DFT results

Compound	Symmetry	System	lab value	Functional	Remark	Result
HfRh intermetallic	P4/mmm, no. 123	-	-	r²SCAN	-	average DOS within approximately ±0.2 eV of the Fermi level 0.912 states/eV per atom; mean carrier speed at the Fermi energy 5.323 10⁵ m/s; elastic constant C11 170.2 GPa; elastic constant C12 204.3 GPa; elastic constant C13 196.9 GPa; elastic constant C33 199.9 GPa
MoRh intermetallic	P4/mmm, no. 123	-1.6% biaxial strain in the (001) plane	unstrained MoRh (phase not stated): band gap = 0 eV (a metal, no gap)	HSE06	-	calculated VBM–CBM gap 0.00 eV
molybdenum chromium carbide Mo2Cr2C3	C2/m, no. 12	-	-	OFR2	-	volume per atom 10.5 Å^3/atom
Ba2ZnAsBi	P21/m, no. 11	-3% biaxial strain in the (010) plane, other dimensions held	-	r²SCAN	-	calculated VBM–CBM gap 0.42 eV
Hf6SnBi2	P-62m	+3% uniaxial strain along [0001]	-	HISS	-	average DOS within approximately ±0.2 eV of the Fermi level 0.291 states/eV per atom
AuPd2In2 intermetallic	I4mm, no. 107	-	-	rMS-RPBEl	-	calculated VBM–CBM gap 0.00 eV
InGa2Se4	P-42m	+2.4% biaxial strain in the (100) plane	-	LDA	-	volume per atom 25.9 Å^3/atom
GeO2	P21/c, no. 14	-	-	r²SCAN	-	frequency of the lowest Γ-point optical mode (negative values denote imaginary frequencies) -54.83 cm-1
Cu2CdTiSeS3	P1	-	-	PBEsol	-	formation enthalpy -0.66 eV per atom
Cu2CdHfSe2Te2	Fmm2, no. 42	-	-	PBEsol	-	CBM effective mass 0.59 m_e
Al6N3As2P	Cm, no. 8	-	-	PBEsol	-	calculated VBM–CBM gap 0.00 eV
SnSi5N8	Pm	-	-	GFN1-xTB (tight binding)	without LO-TO splitting	highest optical phonon frequency at Γ 931 cm-1